formula & symmetry & case & functional & result \\
\hline
Li3Sc5Se8 & R-3m & - & isotropic Eliashberg theory in r2SCAN & superconducting temperature by isotropic Eliashberg theory in r2SCAN, with any correction for spin-orbit coupling 0.0 K \\
Ti2Nb2C3 & R-3m & spin-orbit: if heavy & isotropic Eliashberg theory in r2SCAN & superconducting temperature by isotropic Eliashberg theory in r2SCAN, with any correction for spin-orbit coupling 0.0 K \\
ErCu2In & Fm-3m & - & isotropic Eliashberg theory in r2SCAN & superconducting temperature by isotropic Eliashberg theory in r2SCAN, with any correction for spin-orbit coupling 0.0 K \\
Zr2NiGe2 & C2/m & - & isotropic Eliashberg theory in r2SCAN & superconducting temperature by isotropic Eliashberg theory in r2SCAN, with any correction for spin-orbit coupling 1.0 K \\
PdAl2 & Fm-3m & - & isotropic Eliashberg theory in r2SCAN & superconducting temperature by isotropic Eliashberg theory in r2SCAN, with any correction for spin-orbit coupling 0.4 K \\
ZrVC2 & R-3m & - & isotropic Eliashberg theory in r2SCAN & superconducting temperature by isotropic Eliashberg theory in r2SCAN, with any correction for spin-orbit coupling 11.7 K \\
β-SrSi2 & I41/amd & - & isotropic Eliashberg theory in r2SCAN & superconducting temperature by isotropic Eliashberg theory in r2SCAN, with any correction for spin-orbit coupling 0.3 K \\
Ba3Nb4O12 & Im-3m & - & isotropic Eliashberg theory in r2SCAN & superconducting temperature by isotropic Eliashberg theory in r2SCAN, with any correction for spin-orbit coupling 0.0 K \\
Dy2BC & Cmcm & spin-orbit: if heavy & isotropic Eliashberg theory in r2SCAN & superconducting temperature by isotropic Eliashberg theory in r2SCAN, with any correction for spin-orbit coupling 14.2 K \\
Sc2TcSi2 & C2/m & spin-orbit: if heavy & isotropic Eliashberg theory in r2SCAN & superconducting temperature by isotropic Eliashberg theory in r2SCAN, with any correction for spin-orbit coupling 3.3 K \\
Ti2GeH & I4/mcm & - & isotropic Eliashberg theory in r2SCAN & superconducting temperature by isotropic Eliashberg theory in r2SCAN, with any correction for spin-orbit coupling 0.0 K \\
W3B2 & Cmmm & spin-orbit: if heavy & Eliashberg theory (on r2SCAN's linear response, with PBEsol's spin-orbit correction) & superconducting temperature by isotropic Eliashberg theory in r2SCAN, with any correction for spin-orbit coupling 4.2 K; superconducting temperature by anisotropic Eliashberg theory in r2SCAN, with any correction for spin-orbit coupling 4.2 K; electron-phonon coupling λ 0.64; logarithmic mean energy of the phonons that couple 20.2 meV; Sommerfeld coefficient γ in r2SCAN, with any correction for spin-orbit coupling 7.45 mJ/(mol K²); London penetration depth without defects in r2SCAN, with any correction for spin-orbit coupling 38 nm \\
TiNbC2 & R-3m & - & isotropic Eliashberg theory in r2SCAN & superconducting temperature by isotropic Eliashberg theory in r2SCAN, with any correction for spin-orbit coupling 5.0 K \\
AuCu3-type YIn3 & Pm-3m & - & isotropic Eliashberg theory in r2SCAN & superconducting temperature by isotropic Eliashberg theory in r2SCAN, with any correction for spin-orbit coupling 1.0 K \\
LaPt6B2 & R-3m & spin-orbit: if heavy & Eliashberg theory (on r2SCAN's linear response, with PBEsol's spin-orbit correction) & superconducting temperature by isotropic Eliashberg theory in r2SCAN, with any correction for spin-orbit coupling 0.2 K; superconducting temperature by anisotropic Eliashberg theory in r2SCAN, with any correction for spin-orbit coupling 0.2 K; electron-phonon coupling λ in r2SCAN, with any correction for spin-orbit coupling 0.39; logarithmic mean energy of the phonons that couple in r2SCAN, with any correction for spin-orbit coupling 13.4 meV; Sommerfeld coefficient γ in r2SCAN, with any correction for spin-orbit coupling 10.84 mJ/(mol K²); London penetration depth without defects in r2SCAN, with any correction for spin-orbit coupling 59 nm \\
Ru6Ga5Ge & Cmmm & - & isotropic Eliashberg theory in r2SCAN & superconducting temperature by isotropic Eliashberg theory in r2SCAN, with any correction for spin-orbit coupling 4.4 K \\